trirutile VTa$_2$O$_6$, Li$_{V}$ center, 1 in 4
functional: HSE06
remark: not the ground state; doubtful: the cell's symmetry or starting geometry may have kept it from a lower structure
calculated widest band gap in the vicinity of the Fermi level: 1.252 eV
calculated energy gap between occupied and unoccupied states: 0.000 eV

ZnLa$_2$O$_4$ (C2/m), S$_{O}$ center (site 4 of 4), 4.17% S
functional: r2SCAN
calculated widest band gap in the vicinity of the Fermi level: 3.381 eV
calculated energy gap between occupied and unoccupied states: 3.381 eV

ilmenite magnesium titanate
functional: AK13
calculated widest band gap in the vicinity of the Fermi level: 3.984 eV
calculated energy gap between occupied and unoccupied states: 3.984 eV
experiment: band gap 3.7 eV (298 K)

RbBr4 (P1), Na substituting for Rb (9-fold site), 1 in 6
functional: B1WC
calculated widest band gap in the vicinity of the Fermi level: 3.110 eV
calculated energy gap between occupied and unoccupied states: 3.110 eV